First-principles data

Calculations on a surface O atom (bonded to Si, and to Hf of the adsorbate; 0.3 Å below the adsorbate-free surface's top heavy atom) beside the adsorbed product of the step O-Hf(C5H5)(NMe2)2* + H2S → O-Hf(C5H5)(NMe2)(SH)* + HNMe2 (earlier: HfCp(NMe2)3 binds at O-H and loses NMe2 as HNMe2) on α-cristobalite SiO₂(101) surface with 4.9 single silanol groups per nm² (adsorbed at a surface density of 0.61 × 10¹⁴ per cm²) with r²SCAN on r²SCAN+rVV10 geometries (remark: the product may have lower forms) yield a Bader charge of O (ground state) of -1.47 e and a Bader charge of O (with the core hole, counting its charge) of -0.84 e. With r²SCAN on r²SCAN+rVV10 geometries, we obtain for a surface O atom (bonded to Al, and to Si of the adsorbate; 0.1 Å below the adsorbate-free surface's top heavy atom) beside the adsorbed product of the step O-H* + SiMe3(NMe2) → O-SiMe3* + HNMe2 on am-Al₂O₃ with a surface OH concentration of 7.2 per nm² (adsorbed at a surface density of 0.90 × 10¹⁴ per cm²) (remark: one small patch, and a learned potential made the glass; the surface is metastable, as it has a lower form; the product may have lower forms) a Bader charge of O (ground state) of -1.64 e and a Bader charge of O (with the core hole, counting its charge) of -0.90 e. Calculations on a surface O atom (bonded to O and 3 Hf; 4.6 Å below the adsorbate-free surface's top heavy atom; one of 2 alike) beside reacted ClF3 (split into ClF (with no bond to the surface) and 2 × F (on Hf)) on am-HfO₂ with a surface OH concentration of 6.7 per nm² (adsorbed at a surface density of 0.84 × 10¹⁴ per cm²) with r²SCAN on r²SCAN+rVV10 geometries (remark: one small patch, and a learned potential made the glass; other products may be lower) yield a Bader charge of O (ground state) of -0.68 e and a range of the initial-state O 1s shifts over the like atoms (highest less lowest) of 0.35 eV.